Relaxed structures from a DFT study of Re on Si's site at the perfect 60° dislocation in Si (Fd-3m)

They can include metastable forms and reference structures, such as a clean host or a free molecule. Learned potentials proposed many of the starting structures, and made any amorphous part.

The defect in the dipole's cell (ReSi575, net moment 1 μB), relaxed in r2SCAN:
576
Lattice="18.2425 -18.9558 -1.0481 21.6862 18.9558 0.6063 0 0 15.3992" pbc="T T T"
Si 23.863 -0.379 -0.171
Si 26.053 0.381 -0.224
Si 17.629 -2.76 -0.062
Si 19.817 -16.204 0.011
Si 22.104 -15.403 0.023
Si 22.269 -5.914 0.048
Si 15.479 -3.595 0.006
Si 22.119 -3.546 -0.034
Si 24.332 -2.723 -0.014
Si 15.477 -15.43 0.069
Si 15.638 -13.079 0.134
Si 22.274 -13.034 0.071
Si 24.549 -12.268 0.111
Si 17.845 -12.248 0.089
Si 17.896 -9.888 0.106
Si 24.597 -9.872 0.108
Si 20.107 -9.08 0.082
Si 13.504 -6.828 0.145
Si 20.057 -6.715 0.05
Si 26.848 -6.639 0.118
Si 15.645 -5.947 0.087
Si 29.1 -3.287 0.122
Si 11.296 -3.18 0.143
Si 13.548 -9.145 0.175
Si 26.853 -9.068 0.165
Si 29.097 -5.745 0.18
Si 11.35 -9.875 0.342
Si 10.888 -0.931 0.331
Si 31.521 -2.594 0.369
Si 32.107 -0.246 0.429
Si 9.128 -6.149 0.479
Si 38.774 -0.425 0.517
Si 34.426 0.421 0.522
Si 6.914 -6.796 0.597
Si 9.141 -3.862 0.586
Si 34.941 2.743 0.726
Si 4.986 -2.751 0.754
Si 30.832 3.879 0.904
Si 33.043 6.778 0.883
Si 5.426 -0.415 0.97
Si 7.702 0.308 1.039
Si 1.13 0.409 0.976
Si 30.828 6.155 1.021
Si 8.398 2.617 1.133
Si 28.605 9.852 1.128
Si 28.714 3.102 1.28
Si 10.841 3.289 1.341
Si 10.841 5.744 1.295
Si 26.481 6.73 1.265
Si 13.088 9.062 1.314
Si 26.422 9.072 1.269
Si 24.304 13.056 1.342
Si 29.214 0.775 1.435
Si 17.677 5.913 1.429
Si 24.312 5.911 1.37
Si 13.095 6.635 1.358
Si 19.89 6.708 1.423
Si 19.838 9.071 1.396
Si 15.342 9.868 1.373
Si 22.051 9.87 1.367
Si 22.096 12.231 1.392
Si 15.386 12.265 1.374
Si 17.66 13.026 1.414
Si 24.454 15.41 1.417
Si 15.623 2.725 1.493
Si 22.293 2.741 1.54
Si 17.831 3.547 1.51
Si 24.444 3.557 1.474
Si 17.82 15.396 1.465
Si 20.108 16.187 1.478
Si 13.974 -0.458 1.673
Si 20.541 -0.416 1.723
Si 16.113 0.388 1.661
Si 22.717 0.405 1.732
Si 27.224 -0.346 1.777
Si 18.754 -15.403 1.948
Si 18.759 -3.567 1.879
Si 25.549 -3.502 1.944
Si 14.376 -2.808 1.926
Si 20.943 -2.761 1.868
Si 16.515 -16.239 1.972
Si 18.93 -13.041 2.002
Si 21.169 -12.239 1.997
Si 21.222 -9.87 2.006
Si 16.804 -9.093 2.037
Si 23.46 -9.08 2.022
Si 16.743 -6.741 2.012
Si 23.423 -6.699 1.985
Si 18.927 -5.926 1.967
Si 25.659 -5.885 2.023
Si 12.363 -3.906 2.047
Si 27.805 -2.649 2.008
Si 14.593 -12.253 2.072
Si 14.621 -9.918 2.096
Si 27.976 -9.918 2.109
Si 30.23 -6.613 2.132
Si 12.436 -6.188 2.123
Si 32.517 -5.869 2.247
Si 10.24 -9.164 2.304
Si 32.636 -3.479 2.285
Si 10.231 -6.864 2.366
Si 34.979 -2.755 2.353
Si 35.459 -0.419 2.434
Si 31.318 0.718 2.434
Si 5.865 -5.971 2.544
Si 8.121 -2.956 2.546
Si 37.742 0.382 2.456
Si 5.934 -3.643 2.646
Si 33.991 3.632 2.683
Si 10.84 -0.897 2.777
Si 31.786 2.985 2.782
Si 34.076 5.958 2.781
Si 2.176 -0.403 2.901
Si 4.467 0.403 2.938
Si 8.56 -0.672 2.96
Si 4.95 2.74 2.995
Si 29.721 6.835 2.979
Si 29.698 9.135 3.036
Si 7.297 3.464 3.06
Si 7.42 5.856 3.093
Si 27.576 5.985 3.19
Si 9.709 6.601 3.196
Si 11.964 9.907 3.219
Si 25.325 9.896 3.19
Si 25.352 12.232 3.241
Si 12.148 2.624 3.321
Si 27.647 3.64 3.307
Si 14.286 5.877 3.304
Si 16.521 6.694 3.341
Si 23.203 6.715 3.296
Si 16.481 9.075 3.307
Si 23.144 9.07 3.281
Si 18.721 9.861 3.321
Si 18.77 12.23 3.335
Si 21.012 13.026 3.328
Si 25.546 2.763 3.404
Si 14.396 3.494 3.382
Si 21.167 3.557 3.443
Si 21.012 5.915 3.351
Si 21.182 15.387 3.39
Si 23.427 16.214 3.37
Si 12.687 0.305 3.501
Si 18.986 2.748 3.46
Si 17.221 -0.423 3.628
Si 19.385 0.401 3.619
Si 23.914 -0.407 3.68
Si 26.081 0.461 3.681
Si 22.108 -3.559 3.815
Si 17.636 -2.766 3.794
Si 24.324 -2.75 3.838
Si 19.82 -16.203 3.861
Si 15.478 -15.431 3.912
Si 22.102 -15.398 3.872
Si 22.272 -13.031 3.92
Si 17.849 -12.252 3.939
Si 20.105 -9.086 3.931
Si 20.052 -6.721 3.897
Si 15.644 -5.955 3.942
Si 22.265 -5.925 3.897
Si 15.489 -3.6 3.851
Si 11.219 -2.998 3.856
Si 15.641 -13.076 3.977
Si 24.546 -12.267 3.959
Si 17.894 -9.891 3.956
Si 24.595 -9.874 3.957
Si 26.851 -9.076 4.016
Si 13.515 -6.869 4.049
Si 26.843 -6.651 3.972
Si 29.097 -5.771 4.037
Si 29.094 -3.326 3.993
Si 13.55 -9.179 4.054
Si 11.343 -9.9 4.197
Si 31.52 -2.654 4.213
Si 9.137 -6.097 4.317
Si 32.136 -0.336 4.33
Si 6.922 -6.755 4.442
Si 9.134 -3.799 4.411
Si 38.782 -0.431 4.371
Si 34.446 0.405 4.374
Si 5.008 -2.753 4.619
Si 34.938 2.738 4.577
Si 33.025 6.749 4.739
Si 1.117 0.413 4.82
Si 30.805 3.796 4.778
Si 5.521 -0.426 4.862
Si 30.81 6.092 4.864
Si 7.869 0.287 4.977
Si 8.429 2.623 4.994
Si 28.601 9.894 4.979
Si 10.848 5.748 5.15
Si 26.44 6.824 5.08
Si 26.405 9.141 5.098
Si 10.856 3.297 5.2
Si 24.303 5.932 5.219
Si 13.099 6.637 5.209
Si 13.09 9.063 5.165
Si 19.837 9.074 5.247
Si 15.345 9.864 5.225
Si 22.052 9.872 5.215
Si 22.097 12.234 5.243
Si 15.39 12.258 5.227
Si 24.311 13.048 5.194
Si 15.608 2.726 5.341
Si 28.721 2.959 5.281
Si 24.449 3.578 5.316
Si 17.674 5.912 5.279
Si 19.889 6.709 5.274
Si 17.664 13.019 5.265
Si 17.828 15.385 5.318
Si 24.468 15.407 5.277
Si 20.11 16.182 5.327
Si 22.299 2.748 5.374
Si 17.822 3.543 5.363
Si 13.841 -0.502 5.496
Si 16.008 0.377 5.495
Si 22.709 0.405 5.546
Si 20.546 -0.416 5.555
Si 18.761 -3.572 5.733
Si 20.943 -2.763 5.718
Si 27.253 -0.332 5.666
Si 16.519 -16.237 5.819
Si 18.758 -15.406 5.799
Si 23.417 -6.707 5.837
Si 18.932 -5.93 5.819
Si 12.291 -3.735 5.81
Si 25.54 -3.513 5.797
Si 14.379 -2.81 5.763
Si 18.931 -13.044 5.855
Si 14.603 -12.273 5.925
Si 21.169 -12.242 5.85
Si 21.219 -9.874 5.858
Si 16.806 -9.095 5.888
Si 23.458 -9.086 5.874
Si 16.749 -6.74 5.863
Si 12.389 -6.06 5.938
Si 25.652 -5.894 5.877
Si 27.788 -2.649 5.858
Si 14.634 -9.947 5.956
Si 27.976 -9.918 5.962
Si 30.232 -6.62 5.991
Si 10.244 -9.142 6.143
Si 32.52 -5.877 6.102
Si 32.642 -3.49 6.147
Si 10.223 -6.839 6.204
Si 34.986 -2.762 6.204
Si 35.476 -0.428 6.295
Si 37.754 0.381 6.31
Si 31.376 0.655 6.291
Si 5.88 -5.957 6.403
Si 8.183 -2.951 6.42
Si 29.093 0.878 6.395
Si 5.978 -3.628 6.511
Si 34.006 3.629 6.541
Si 31.818 2.944 6.64
Si 34.082 5.954 6.631
Si 2.144 -0.401 6.739
Si 4.42 0.412 6.752
Si 4.944 2.743 6.839
Si 29.712 6.855 6.807
Si 8.763 -0.726 6.917
Si 7.294 3.477 6.902
Si 7.417 5.864 6.939
Si 29.704 9.154 6.87
Si 27.508 6.168 7.019
Si 9.708 6.603 7.046
Si 27.572 3.887 7.077
Si 23.202 6.726 7.149
Si 23.144 9.079 7.133
Si 11.965 9.902 7.073
Si 25.33 9.9 7.057
Si 25.363 12.238 7.1
Si 12.151 2.594 7.181
Si 25.562 2.788 7.237
Si 14.393 3.485 7.237
Si 14.285 5.87 7.157
Si 21.016 5.915 7.201
Si 16.52 6.692 7.194
Si 16.48 9.074 7.161
Si 18.72 9.861 7.174
Si 18.766 12.23 7.191
Si 21.008 13.023 7.18
Si 21.172 15.385 7.245
Si 23.411 16.213 7.215
Si 18.994 2.748 7.306
Si 21.179 3.555 7.289
Si 17.216 -0.419 7.443
Si 12.752 0.28 7.426
Si 19.39 0.4 7.448
Si 23.82 -0.404 7.51
Si 25.96 0.438 7.483
Si 17.628 -2.76 7.638
Si 19.816 -16.208 7.719
Si 22.103 -15.407 7.727
Si 22.262 -5.926 7.749
Si 15.478 -3.596 7.706
Si 22.106 -3.56 7.665
Si 24.314 -2.74 7.684
Si 15.493 -15.435 7.766
Si 15.644 -13.083 7.835
Si 22.273 -13.037 7.774
Si 17.848 -12.251 7.789
Si 24.547 -12.273 7.813
Si 17.894 -9.891 7.807
Si 24.595 -9.877 7.81
Si 20.104 -9.086 7.782
Si 13.503 -6.829 7.844
Si 20.051 -6.722 7.751
Si 26.843 -6.65 7.824
Si 15.645 -5.948 7.786
Si 29.093 -3.31 7.841
Si 11.297 -3.175 7.842
Si 13.546 -9.146 7.874
Si 26.851 -9.076 7.868
Si 29.096 -5.762 7.888
Si 11.347 -9.875 8.039
Si 10.889 -0.927 8.03
Si 31.53 -2.639 8.066
Si 9.129 -6.14 8.179
Si 32.206 -0.332 8.214
Si 34.483 0.395 8.249
Si 6.913 -6.78 8.298
Si 9.143 -3.855 8.286
Si 38.76 -0.425 8.252
Si 34.965 2.727 8.423
Si 4.984 -2.751 8.456
Si 30.8 3.853 8.589
Si 33.036 6.776 8.576
Si 5.424 -0.414 8.671
Si 7.701 0.308 8.739
Si 1.122 0.405 8.693
Si 30.821 6.137 8.688
Si 29.037 0.933 8.843
Si 8.396 2.617 8.834
Si 28.598 9.871 8.83
Si 28.638 3.184 8.984
Si 10.84 3.289 9.042
Si 10.842 5.743 8.996
Si 26.431 6.827 8.986
Si 13.09 9.059 9.017
Si 26.398 9.14 8.982
Si 24.305 13.053 9.042
Si 17.681 5.914 9.13
Si 24.296 5.933 9.074
Si 13.096 6.633 9.059
Si 19.894 6.709 9.124
Si 19.839 9.073 9.097
Si 15.344 9.867 9.081
Si 22.053 9.872 9.069
Si 22.096 12.232 9.093
Si 15.386 12.265 9.09
Si 17.661 13.025 9.123
Si 24.453 15.407 9.118
Si 15.626 2.726 9.194
Si 22.308 2.749 9.229
Si 17.835 3.548 9.213
Si 24.458 3.582 9.155
Si 17.818 15.395 9.186
Si 20.106 16.186 9.188
Si 13.977 -0.456 9.375
Si 20.531 -0.413 9.419
Si 27.179 -0.294 9.425
Si 16.117 0.389 9.364
Si 22.703 0.407 9.42
Si 18.758 -3.567 9.58
Si 25.545 -3.493 9.642
Si 14.378 -2.806 9.626
Si 20.941 -2.759 9.568
Si 16.506 -16.242 9.684
Si 18.748 -15.405 9.653
Si 18.927 -13.043 9.706
Si 21.167 -12.24 9.699
Si 21.221 -9.871 9.707
Si 16.8 -9.096 9.737
Si 23.459 -9.08 9.724
Si 16.741 -6.743 9.712
Si 23.422 -6.699 9.686
Si 18.925 -5.927 9.668
Si 25.655 -5.88 9.724
Si 12.365 -3.903 9.746
Si 27.786 -2.606 9.696
Si 14.586 -12.26 9.766
Si 14.617 -9.923 9.794
Si 27.975 -9.919 9.813
Si 30.229 -6.62 9.84
Si 12.438 -6.185 9.822
Si 10.243 -9.157 10.001
Si 32.51 -5.859 9.963
Si 32.612 -3.463 10.022
Si 31.125 0.705 10.027
Si 10.233 -6.858 10.064
Si 34.958 -2.747 10.069
Si 5.865 -5.967 10.249
Si 8.122 -2.953 10.247
Si 35.396 -0.407 10.219
Si 37.702 0.383 10.195
Si 5.936 -3.64 10.348
Si 31.794 2.926 10.424
Si 33.988 3.613 10.358
Si 10.842 -0.896 10.476
Si 34.069 5.943 10.467
Si 2.179 -0.406 10.609
Si 4.469 0.402 10.642
Si 8.563 -0.671 10.66
Si 4.95 2.739 10.698
Si 29.725 6.841 10.654
Si 29.704 9.141 10.725
Si 7.297 3.463 10.762
Si 7.42 5.856 10.795
Si 27.551 6.082 10.886
Si 9.709 6.599 10.898
Si 11.964 9.902 10.921
Si 25.317 9.919 10.916
Si 12.149 2.624 11.022
Si 27.632 3.768 10.997
Si 14.288 5.876 11.005
Si 16.523 6.693 11.043
Si 23.201 6.72 11.007
Si 16.483 9.073 11.012
Si 23.142 9.075 10.988
Si 18.723 9.859 11.024
Si 18.772 12.228 11.041
Si 25.348 12.248 10.956
Si 21.014 13.024 11.032
Si 25.565 2.788 11.082
Si 14.397 3.494 11.083
Si 21.184 3.558 11.141
Si 21.014 5.916 11.056
Si 21.183 15.385 11.097
Si 23.429 16.21 11.074
Si 12.688 0.305 11.202
Si 18.999 2.749 11.16
Si 17.229 -0.421 11.332
Si 19.395 0.402 11.325
Si 26.069 0.475 11.338
Si 23.908 -0.386 11.361
Si 22.114 -3.55 11.514
Si 17.638 -2.765 11.496
Si 24.327 -2.728 11.535
Si 19.817 -16.202 11.564
Si 15.449 -15.436 11.613
Si 22.1 -15.397 11.574
Si 22.272 -13.03 11.622
Si 17.838 -12.254 11.638
Si 20.104 -9.084 11.631
Si 20.054 -6.718 11.597
Si 15.643 -5.956 11.642
Si 22.267 -5.917 11.597
Si 15.49 -3.6 11.552
Si 11.22 -2.997 11.556
Si 15.627 -13.08 11.677
Si 24.545 -12.266 11.66
Si 17.892 -9.892 11.656
Si 24.594 -9.872 11.657
Si 26.848 -9.071 11.717
Si 13.514 -6.871 11.748
Si 26.84 -6.645 11.673
Si 29.087 -5.763 11.731
Si 29.08 -3.319 11.678
Si 13.548 -9.182 11.752
Si 11.342 -9.908 11.89
Si 31.457 -2.586 11.923
Si 9.139 -6.098 12.018
Si 6.926 -6.76 12.142
Si 9.135 -3.799 12.111
Si 38.778 -0.43 12.083
Si 31.785 -0.197 12.128
Si 34.237 0.437 12.116
Si 5.011 -2.753 12.322
Si 34.901 2.734 12.279
Si 30.878 3.776 12.423
Si 33.025 6.739 12.426
Si 1.115 0.413 12.524
Si 30.813 6.074 12.525
Si 5.529 -0.427 12.562
Si 7.874 0.287 12.677
Si 8.431 2.623 12.695
Si 28.608 9.887 12.677
Si 28.81 2.866 12.791
Si 10.848 5.748 12.85
Si 26.445 6.833 12.802
Si 26.408 9.15 12.82
Si 10.856 3.297 12.9
Si 24.311 5.93 12.928
Si 13.099 6.637 12.91
Si 13.09 9.062 12.866
Si 19.838 9.07 12.95
Si 15.343 9.867 12.928
Si 22.053 9.87 12.921
Si 22.099 12.232 12.947
Si 15.387 12.262 12.934
Si 24.311 13.051 12.907
Si 15.613 2.725 13.041
Si 24.474 3.575 13.004
Si 17.676 5.908 12.981
Si 19.89 6.705 12.977
Si 17.662 13.021 12.968
Si 17.818 15.389 13.025
Si 24.471 15.407 12.983
Si 20.104 16.183 13.03
Si 22.317 2.755 13.079
Si 17.828 3.54 13.062
Si 13.843 -0.503 13.196
Si 16.01 0.376 13.197
Si 20.569 -0.409 13.264
Si 27.302 -0.221 13.283
Si 22.738 0.416 13.252
Si 18.767 -3.567 13.434
Si 20.95 -2.757 13.419
Si 16.5 -16.234 13.517
Si 18.746 -15.403 13.497
Si 21.168 -12.236 13.549
Si 23.431 -6.685 13.536
Si 18.935 -5.926 13.518
Si 12.291 -3.738 13.51
Si 25.569 -3.454 13.492
Si 14.379 -2.811 13.463
Si 27.819 -2.557 13.529
Si 18.927 -13.041 13.553
Si 14.59 -12.273 13.625
Si 21.224 -9.865 13.557
Si 16.804 -9.093 13.587
Si 23.464 -9.071 13.573
Si 16.751 -6.738 13.563
Si 12.389 -6.063 13.638
Si 25.667 -5.853 13.575
Si 14.633 -9.947 13.655
Si 27.976 -9.915 13.66
Si 30.228 -6.611 13.684
Si 10.249 -9.15 13.841
Si 32.511 -5.852 13.796
Si 32.612 -3.453 13.836
Si 10.224 -6.846 13.903
Si 34.963 -2.743 13.899
Si 35.408 -0.4 13.969
Si 37.715 0.388 13.999
Si 5.883 -5.964 14.104
Si 8.183 -2.954 14.12
Si 5.98 -3.633 14.212
Si 30.808 0.809 14.155
Si 33.975 3.626 14.239
Si 34.07 5.949 14.33
Si 2.157 -0.4 14.432
Si 4.429 0.414 14.448
Si 31.781 2.943 14.358
Si 4.948 2.745 14.537
Si 29.763 6.833 14.495
Si 8.764 -0.729 14.618
Re 28.449 1.427 14.627
Si 7.296 3.478 14.601
Si 7.419 5.866 14.638
Si 29.712 9.137 14.565
Si 27.587 6.084 14.673
Si 9.709 6.606 14.745
Si 27.578 3.768 14.778
Si 23.148 9.073 14.837
Si 11.964 9.909 14.77
Si 25.336 9.891 14.774
Si 25.367 12.232 14.811
Si 12.151 2.592 14.88
Si 14.393 3.483 14.935
Si 14.284 5.869 14.856
Si 21.018 5.912 14.905
Si 16.518 6.689 14.892
Si 23.207 6.718 14.855
Si 16.479 9.07 14.859
Si 18.718 9.858 14.873
Si 18.767 12.226 14.888
Si 21.008 13.022 14.88
Si 21.175 15.383 14.941
Si 23.413 16.216 14.914
Si 18.998 2.747 15.007
Si 25.544 2.76 14.952
Si 21.183 3.553 14.99
Si 17.222 -0.418 15.144
Si 12.75 0.277 15.125
Si 19.399 0.4 15.152
